At the r²SCAN shifted to the HSE06 gap level, CsKBi₂O₄ (No. 5) shows a direct-transition absorption onset at α = 1 × 10⁴ cm⁻¹ of 3.66 eV, a computed absorption onset relative to the band gap of 0.47 eV, a direct-transition absorption onset at α = 10 × 10⁴ cm⁻¹ of 4.21 eV, a coefficient of direct absorption for 589 nm light of 0.00 per μm and an ideal solar cell efficiency for a 0.5 μm thick absorber with direct absorption only of 1.3 %.
According to r²SCAN+rVV10, C₅H₉NO (No. 14) has a principal EFG component V_zz at the O site of -13.8 ×10²¹ V/m², an oxygen electric field gradient (EFG) asymmetry parameter of 0.38, a magnitude of C_Q(O) of 8.55 MHz, a maximum oxygen nuclear quadrupole resonance (NQR) frequency of 2.50 MHz, a principal EFG component V_zz at the N site of -8.07 ×10²¹ V/m² and a nitrogen electric field gradient (EFG) asymmetry parameter of 0.13.
At the r²SCAN + spin-orbit coupling level, Hf₄Fe₅Al (No. 123) shows a magnetocrystalline anisotropy constant of 3.78 MJ/m³, an E_MAE of 0.71 meV per magnetic atom and a net spin magnetization of 0.20 T.
According to r²SCAN, Ca₃Ir₇B₂ (No. 166) has a density of states at the Fermi energy of 0.55 per eV per atom.
In experiments on SnS (orthorhombic, Pnma), the electron mass is 0.45 m_e (density-of-states). According to r²SCAN+rVV10, beta-SnS (No. 63) has an electron effective mass m* of 0.22 mₑ.
According to r²SCAN, CuZnGa (No. 62) has a ρ × λ (worst axis) of 12.6 ×10⁻¹⁶ Ω m².
According to r²SCAN shifted to the HSE06 gap, KVO₂(HPO₄) (No. 61) has a direct-transition absorption onset at α = 1 × 10⁴ cm⁻¹ of 3.91 eV, a computed absorption onset relative to the band gap of 0.08 eV, a direct-transition absorption onset at α = 10 × 10⁴ cm⁻¹ of 4.21 eV, a coefficient of direct absorption for 589 nm light of 0.00 per μm and an ideal solar cell efficiency for a 0.5 μm thick absorber with direct absorption only of 0.1 %.
At the r²SCAN level, La₂Pt₃Al₄Ge (No. 115) shows an Im ε_inter at ħω = 0.5 eV of 77, an Im ε_inter at ħω = 0.75 eV of 53, an Im ε_inter at ħω = 1 eV of 37, an Im ε_inter at ħω = 1.25 eV of 26, an Im ε_inter at ħω = 1.5 eV of 19 and an Im ε_inter at ħω = 2 eV of 17.